DFT results

When the (0001) surface of Ir4Ni (space group R-3m) (10.7 Å film) is calculated with LDA, the density of states within about 0.2 eV of the Fermi energy is 1.675 states/eV per atom.
We ran r²SCAN on the (100) face of orthorhombic Co2RhHf3 (space group Cmmm) (4.5 Å film) and found that its density of states within about 0.2 eV of the Fermi energy is 0.810 states/eV per atom.
We ran r2SCAN+D3(BJ)-ATM+SOC on the (100) face of monoclinic In3Ag8 (space group C2/m) (9.0 Å film) (remark: doubtful) and found that its density of states within about 0.2 eV of the Fermi energy is 0.406 states/eV per atom.
We ran PBEsol on the (100) surface of Pt2Cu5Ge (space group Pbam) (13.1 Å film) and found that its density of states within about 0.2 eV of the Fermi energy is 0.356 states/eV per atom.
When a (100)-oriented slab of MoZrHf (about 8 Å thick, with Ti for the outermost Zr) is calculated with HISS, the density of states within about 0.2 eV of the Fermi energy is 0.809 states/eV per atom.
We ran r²SCAN on a (001)-oriented slab of In2PdZr (about 10 Å thick (on the ordered crystal's own axes), with Al for the outermost In) and found that its density of states within about 0.2 eV of the Fermi energy is 0.596 states/eV per atom.
When the (100) surface of Ba2Y2Bi2S (space group I4/mmm) (5.2 Å film) is calculated with rev-vdW-DF2, the density of states within about 0.2 eV of the Fermi energy is 1.409 states/eV per atom.
When the (10-10) surface of Y3ZnGa3Ge2 (space group P-62m) (6.1 Å film) is calculated with LDA, the density of states within about 0.2 eV of the Fermi energy is 0.324 states/eV per atom.